First-principles data

- β-bismuth tetratitanate, +1% [010] uniaxial strain: r²SCAN (remark: without LO-TO splitting) highest Γ-point phonon frequency 897 1/cm
- In₃NP₂ [P6₃mc]: r²SCAN (remark: without LO-TO splitting) highest Γ-point phonon frequency 518 1/cm
- Sc₆Tl₂InS₃ [C2/m]: GGA-PBEsol (remark: without LO-TO splitting) highest Γ-point phonon frequency 367 1/cm
- Ti3Cu2 [I4/mmm]: r²SCAN (remark: without LO-TO splitting) highest Γ-point phonon frequency 294 1/cm
- NbIr₂ [I4/mmm]: GGA-PBEsol (remark: without LO-TO splitting) highest Γ-point phonon frequency 188 1/cm
- K₃In₂GaO₆ [C2/m]: r²SCAN (remark: without LO-TO splitting) highest Γ-point phonon frequency 516 1/cm
- vanadium disilicide (VSi₂) [Fddd], -1.5% (100) biaxial strain: r²SCAN (remark: without LO-TO splitting) highest Γ-point phonon frequency 505 1/cm
- Pd₆CuAu₂Zn₃ [Cmmm]: GGA-PBEsol (remark: without LO-TO splitting) highest Γ-point phonon frequency 226 1/cm
- indium(III) phosphate (InPO₄) [Cmmm], +1.8% [010]/[100] shear strain: GGA-PBEsol (remark: without LO-TO splitting) highest Γ-point phonon frequency 847 1/cm
- MgTiIrGa [F4̄3m]: GGA-PBEsol (remark: without LO-TO splitting) highest Γ-point phonon frequency 341 1/cm
- Sr₂ZnO₂Br₂ [C2/m]: r²SCAN (remark: without LO-TO splitting) highest Γ-point phonon frequency 696 1/cm
- Ti₃Co₂Cu [P4/mmm]: GGA-PBEsol (remark: without LO-TO splitting) highest Γ-point phonon frequency 288 1/cm
- Mn₂CoSn₃ [Cmmm]: HSE (remark: without LO-TO splitting) highest Γ-point phonon frequency 253 1/cm
- ordered Lu₂Se₂.₅S₀.₅ [P1̄]: GGA-PBEsol (remark: without LO-TO splitting) highest Γ-point phonon frequency 271 1/cm
- PdNi5 [Cmmm]: r²SCAN (remark: without LO-TO splitting) highest Γ-point phonon frequency 281 1/cm
- TaNbV₂C₃ [R3m]: GGA-PBEsol (remark: without LO-TO splitting) highest Γ-point phonon frequency 714 1/cm